A neutral K vacancy in K2LiSb in Cmcm (32-atom cell, from the pure elements) was studied in LDA (remark: doubtful: it includes the strain energy of another functional's geometry), where its formation enthalpy equals 2.0 eV.
Sr2MgRh4Ge3 in C222 was studied in LDA, where its DOS within ~0.4 eV of E_F equals 0.441 states/eV per atom.
MoP₂ in Cmc2₁ was studied in PBEsol+DMFT, where its largest local d moment surviving at long times in the paramagnet equals 0.056 Bohr magnetons and its largest unscreened (instantaneous) d-shell local moment equals 1.710 Bohr magnetons.
Pt12Sn3Pb in Im-3m was studied in vdW-DF2, where its calculated E_g equals 0.0 eV.
Within r2SCAN, the point defect V_Br⁰ in RbKBrI in P4/mmm (32-atom cell, chemical potentials of the pure elements) (remark: doubtful: it includes the strain energy of another functional's geometry) is found to have a formation enthalpy of 4.5 eV.
BaPdAg₂In₄ in R3̄m was studied in r2SCAN (remark: doubtful), where its DOS within ~0.2 eV of E_F equals 0.372 states/eV per atom.
Within r2SCAN+D4, a (010) slab of ordered AlP₀.₈As₀.₂ in Cm (thickness t = 5.8 Å) is found to have an EA of 5.1 eV.
Within r2SCAN, TiMoCu in P4/nmm is found to have a mean atomic volume of 14 A^3/atom.
Within r2SCAN, the point defect Ta_Ti in orthorhombic CaTiO₃ in Pnma (25% Ta substitution) (remark: doubtful) is found to have a total spin magnetic moment of the cell of 0.280 Bohr magnetons and a highest spin magnetic moment among all atomic sites of 0.071 Bohr magnetons.
Within BEEF-vdW, the point defect Pt_Sn in A15 Nb₃Sn (on 1 of 8 sublattice sites) is found to have a DOS within ~0.4 eV of E_F of 1.109 states/eV per atom.
Within N12, a (112̄0) slab of SrZnOTe in P6₃mc (thickness t = 10.4 Å) is found to have an EA of 2.1 eV.
Within PBEsol, the point defect Br_S (next to 4 Ba and 2 La) in Ba₅La₃S₈ in R3̄m (on 1 of 16 sublattice sites) is found to have a DOS within ~0.4 eV of E_F of 0.390 states/eV per atom.